Calculated properties

amorphous Ga0.12Se0.53S0.35 / r2SCAN+rVV10 (remark: a learned potential made the glass; this method failed its lab check; its conductivities tend to be low) / Allen-Feldman thermal conductivity at 300 K 0.148 W/m-K / thermal diffusivity at 300 K 0.107 mm²/s
amorphous As13Se48Te39 / r2SCAN+rVV10 (remark: a learned potential made the glass; this method failed its lab check; its conductivities tend to be low) / Allen-Feldman thermal conductivity at 300 K 0.143 W/m-K / thermal diffusivity at 300 K 0.115 mm²/s
amorphous Al58La42 oxynitride with 47% N / r2SCAN+rVV10 (remark: a learned potential made the glass; this method failed its lab check; its conductivities tend to be low) / Allen-Feldman thermal conductivity at 300 K 0.783 W/m-K / thermal diffusivity at 300 K 0.373 mm²/s
amorphous Ge0.28Se0.37S0.35 / r2SCAN+rVV10 (remark: a learned potential made the glass; this method failed its lab check; its conductivities tend to be low) / Allen-Feldman thermal conductivity at 300 K 0.149 W/m-K / thermal diffusivity at 300 K 0.117 mm²/s
amorphous Si–C (6 at.% Si and 94 at.% C, ρ = 2.103 g/cm³) / r2SCAN+rVV10 (remark: a learned potential made the glass; this method failed its lab check; its conductivities tend to be low) / Allen-Feldman thermal conductivity at 300 K 1.47 W/m-K / thermal diffusivity at 300 K 0.892 mm²/s
amorphous As0.48Te0.52 / r2SCAN+rVV10 (remark: a learned potential made the glass; this method failed its lab check; its conductivities tend to be low) / Allen-Feldman thermal conductivity at 300 K 0.132 W/m-K / thermal diffusivity at 300 K 0.105 mm²/s
amorphous In0.76Zn0.18Hf0.06O1.44 / r2SCAN+rVV10 (remark: a learned potential made the glass; this method failed its lab check; its conductivities tend to be low) / Allen-Feldman thermal conductivity at 300 K 0.816 W/m-K / thermal diffusivity at 300 K 0.321 mm²/s
amorphous Nb0.37La0.36Hf0.27O2.005 / r2SCAN+rVV10 (remark: a learned potential made the glass; this method failed its lab check; its conductivities tend to be low) / Allen-Feldman thermal conductivity at 300 K 0.746 W/m-K / thermal diffusivity at 300 K 0.327 mm²/s
amorphous Ga0.15Ge0.3Se0.55 / r2SCAN+rVV10 (remark: a learned potential made the glass; this method failed its lab check; its conductivities tend to be low) / Allen-Feldman thermal conductivity at 300 K 0.201 W/m-K / thermal diffusivity at 300 K 0.137 mm²/s
amorphous Al0.57B0.35Si0.08O1.54 / r2SCAN+rVV10 (remark: a learned potential made the glass; this method failed its lab check; its conductivities tend to be low) / Allen-Feldman thermal conductivity at 300 K 1.03 W/m-K / thermal diffusivity at 300 K 0.468 mm²/s
amorphous Ta0.2Te0.8O2.1 / r2SCAN+rVV10 (remark: a learned potential made the glass; this method failed its lab check; its conductivities tend to be low) / Allen-Feldman thermal conductivity at 300 K 0.535 W/m-K / thermal diffusivity at 300 K 0.257 mm²/s
amorphous Ge0.4Te0.53S0.07 / r2SCAN+rVV10 (remark: a learned potential made the glass; this method failed its lab check; its conductivities tend to be low) / Allen-Feldman thermal conductivity at 300 K 0.153 W/m-K / thermal diffusivity at 300 K 0.120 mm²/s
amorphous In0.06As0.1Te0.76Se0.08 / r2SCAN+rVV10 (remark: a learned potential made the glass; this method failed its lab check; its conductivities tend to be low) / Allen-Feldman thermal conductivity at 300 K 0.140 W/m-K / thermal diffusivity at 300 K 0.120 mm²/s
amorphous Al0.45Si0.25Ge0.19La0.11O1.72 / r2SCAN+rVV10 (remark: a learned potential made the glass; this method failed its lab check; its conductivities tend to be low) / Allen-Feldman thermal conductivity at 300 K 0.826 W/m-K / thermal diffusivity at 300 K 0.389 mm²/s
amorphous silicon oxynitride (N/(N+O) = 0.37) / r2SCAN+rVV10 (remark: a learned potential made the glass; this method failed its lab check; its conductivities tend to be low) / Allen-Feldman thermal conductivity at 300 K 1.05 W/m-K / thermal diffusivity at 300 K 0.562 mm²/s
amorphous Sn0.29Al0.25In0.24Ga0.22O1.645 / r2SCAN+rVV10 (remark: a learned potential made the glass; this method failed its lab check; its conductivities tend to be low) / Allen-Feldman thermal conductivity at 300 K 0.841 W/m-K / thermal diffusivity at 300 K 0.333 mm²/s